DFT results

When a Ga atom (bonded to 4 O; 2.69 Å from the defect) at interstitial H (charge +1; as a hydroxyl; nearest metals Zn at 2.3 Å, Zn at 2.4 Å, Zn at 2.5 Å, In at 2.5 Å and In at 2.7 Å) in amorphous InGaZnO4 is calculated with LAK on r²SCAN geometries (remark: such values missed their lab check; a learned potential made the glass), the ⁷¹Ga quadrupole coupling constant (C_Q) is 16.6 MHz.

When a Ga atom (bonded to 5 O; 2.53 Å from the defect) at interstitial H (charge +1; as a hydroxyl; nearest metals Ga at 2.2 Å, Ga at 2.5 Å, Ga at 2.7 Å, In at 2.8 Å and Ga at 3.3 Å) in In-Ga-Zn oxide (amorphous, 2:2:1 metal atomic ratio) is calculated with LAK on r²SCAN geometries (remark: such values missed their lab check; a learned potential made the glass; the sign means little, as η is near 1), the ⁷¹Ga quadrupole coupling constant (C_Q) is 11.4 MHz.

We ran LAK on r²SCAN geometries on a Ga atom (bonded to 4 O; 3.45 Å from the defect) at an O vacancy holding one H (charge -1; as H on metal; the missing O was bonded to 2 In and 1 Ga; nearest metals Ga at 1.5 Å, In at 1.7 Å, In at 2.3 Å, Ga at 3.8 Å and In at 3.9 Å) in amorphous In-Ga-Zn oxide (In:Ga:Zn = 2:1:1) (remark: such values missed their lab check; a learned potential made the glass; metals trap two of the electrons, and in HSE06 such forms are almost never as stable as charge +1) and found that its ⁷¹Ga quadrupole coupling constant (C_Q) is 20.0 MHz.

When a Ga atom (bonded to 4 O; to 5 O without the defect; 2.27 Å from the defect) at an O vacancy (charge +2; the missing O was bonded to 3 Ga and 1 Zn; nearest metals Ga at 2.1 Å, Ga at 2.3 Å, Ga at 2.8 Å, Zn at 2.9 Å and Ga at 3.1 Å) in non-crystalline Ga-Zn oxide of metal composition Ga:Zn = 5:1 is calculated with r2SCAN meta-GGA (remark: such values missed their lab check; a learned potential made the glass; includes a lasting rearrangement of the glass), the ⁷¹Ga quadrupole coupling constant (C_Q) is 14.7 MHz and the electric-field-gradient (EFG) asymmetry η is 0.75.

When a Ga atom (bonded to 4 O at 1.84 to 1.87 Å) in Ga<sub>2</sub>O<sub>3</sub> in the amorphous state (defect-free quenched configuration #3) is calculated with r²SCAN with semicore states (remark: such values missed their lab check; a learned potential made the glass; the sign means little, as η is near 1), the ⁷¹Ga quadrupole coupling constant (C_Q) is 10.9 MHz.

When a Ga atom (bonded to 4 O; to 5 O without the defect; 2.51 Å from the defect) at an O vacancy (charge 0; the missing O was bonded to 3 Ga; nearest metals Ga at 1.5 Å, Ga at 1.7 Å, Ga at 2.5 Å, In at 3.0 Å and Ga at 3.3 Å) in amorphous In-Ga oxide (In:Ga = 1:1) is calculated with HSE06 on r²SCAN geometries (remark: such values missed their lab check; a learned potential made the glass), the ⁷¹Ga quadrupole coupling constant (C_Q) is 28.2 MHz.

When a Ga atom (bonded to 4 O; 3.00 Å from the defect) at interstitial H (charge +1; as a hydroxyl; nearest metals Zn at 2.4 Å, In at 2.4 Å, Zn at 2.5 Å, Zn at 2.7 Å and Zn at 2.7 Å) in amorphous In-Ga-Zn oxide (In:Ga:Zn = 1:3:2) is calculated with r2SCAN meta-GGA (remark: such values missed their lab check; a learned potential made the glass; the sign means little, as η is near 1), the ⁷¹Ga quadrupole coupling constant (C_Q) is 11.8 MHz and the electric-field-gradient (EFG) asymmetry η is 0.99.

We ran r²SCAN with semicore states on a Ga atom (bonded to 4 O at 1.84 to 1.88 Å) (the lower in coupling of 2 such) in In-Ga-Zn oxide (amorphous, 3:1:2 metal atomic ratio) (defect-free quenched configuration #4) (remark: such values missed their lab check; a learned potential made the glass) and found that its ⁷¹Ga quadrupole coupling constant (C_Q) is -15.6 MHz.

When a Ga atom (neighbours O at 1.83, 1.85 and 1.89 Å; H at 1.57 Å; nearest metal Ga at 3.00 Å; 1.57 Å from the defect) at an O vacancy holding one H (charge +1; as H on metal; the missing O was bonded to 2 Ga and 2 Zn; nearest metals Ga at 1.8 Å, Zn at 2.1 Å, Ga at 2.4 Å, Zn at 2.6 Å and Ga at 3.4 Å) in amorphous Ga-Zn oxide (Ga:Zn = 2:1) is calculated with HSE06 on r²SCAN geometries (remark: such values missed their lab check; a learned potential made the glass; the sign means little, as η is near 1), the ⁷¹Ga quadrupole coupling constant (C_Q) is -21.5 MHz and the electric-field-gradient (EFG) asymmetry η is 0.98.

We ran LAK on r²SCAN geometries on a Ga atom (bonded to 4 O at 1.83 to 1.92 Å) (the lower in coupling of 2 such) in non-crystalline Ga-Zn oxide of metal composition Ga:Zn = 1:1 (defect-free quenched configuration #2) (remark: such values missed their lab check; a learned potential made the glass) and found that its ⁷¹Ga quadrupole coupling constant (C_Q) is -7.4 MHz.

We ran r²SCAN with semicore states on a Ga atom (bonded to 4 O at 1.84 to 1.87 Å) in amorphous In-Ga oxide (In:Ga = 1:5) (defect-free, quenched sample 2) (remark: such values missed their lab check; a learned potential made the glass) and found that its ⁷¹Ga quadrupole coupling constant (C_Q) is -6.3 MHz.

We ran r2SCAN meta-GGA on a Ga atom (with a share of the trapped electrons; neighbours O at 1.94, 2.01, 2.06 and 2.10 Å; nearest metal Ga at 2.44 Å; 1.48 Å from the defect) at an O vacancy holding one H (charge -1; as H on metal; the missing O was bonded to 3 Ga; nearest metals Ga at 1.5 Å, Ga at 1.6 Å, Ga at 2.1 Å, Ga at 2.7 Å and Ga at 3.4 Å) in In-Ga-Zn oxide (amorphous, 1:4:1 metal atomic ratio) (remark: such values missed their lab check; a learned potential made the glass; metals trap two of the electrons, and in HSE06 such forms are almost never as stable as charge +1) and found that its ⁷¹Ga quadrupole coupling constant (C_Q) is -15.4 MHz and its electric-field-gradient (EFG) asymmetry η is 0.08.

When a Ga atom (bonded to 4 O; 3.77 Å from the defect) at an O vacancy holding one H (charge -1; as H on metal; the missing O was bonded to 1 Ga and 2 Zn; nearest metals Ga at 1.5 Å, Zn at 1.7 Å, Zn at 1.8 Å, Zn at 2.7 Å and Ga at 3.3 Å) in In-Ga-Zn oxide (amorphous, 1:3:6 metal atomic ratio) is calculated with r2SCAN meta-GGA (remark: such values missed their lab check; a learned potential made the glass; metals trap two of the electrons, and in HSE06 such forms are almost never as stable as charge +1), the ⁷¹Ga quadrupole coupling constant (C_Q) is -18.2 MHz and the electric-field-gradient (EFG) asymmetry η is 0.60.

We ran HSE06 on r²SCAN geometries on a Ga atom (bonded to 4 O; 3.39 Å from the defect) at an O vacancy holding one H (charge +1; as H on metal; the missing O was bonded to 3 Ga; nearest metals Ga at 1.9 Å, Ga at 2.3 Å, Ga at 2.3 Å, Zn at 2.5 Å and Ga at 3.4 Å) in amorphous In-Ga-Zn oxide (In:Ga:Zn = 1:2:1) (remark: such values missed their lab check; a learned potential made the glass) and found that its ⁷¹Ga quadrupole coupling constant (C_Q) is 10.2 MHz.

When a Ga atom (bonded to 4 O; 3.98 Å from the defect) at interstitial H (charge -1; as a hydroxyl; nearest metals In at 2.5 Å, In at 2.7 Å, In at 2.7 Å, In at 2.7 Å and In at 2.8 Å) in non-crystalline In-Ga oxide of metal composition In:Ga = 3:1 is calculated with r2SCAN meta-GGA (remark: such values missed their lab check; a learned potential made the glass; it may ionize in a larger cell; metals trap two of the electrons, and in HSE06 such forms are almost never as stable as charge +1), the ⁷¹Ga quadrupole coupling constant (C_Q) is -18.2 MHz and the electric-field-gradient (EFG) asymmetry η is 0.38.

We ran HSE06 on r²SCAN geometries on a Ga atom (bonded to 4 O; 3.45 Å from the defect) at interstitial H (charge -1; as H on metal; nearest metals Ga at 1.6 Å, Zn at 1.8 Å, Zn at 2.8 Å, Ga at 2.9 Å and Ga at 2.9 Å) in non-crystalline Ga-Zn oxide of metal composition Ga:Zn = 1:2 (remark: such values missed their lab check; a learned potential made the glass; usually not the lowest form at this charge; the sign means little, as η is near 1) and found that its ⁷¹Ga quadrupole coupling constant (C_Q) is 7.1 MHz.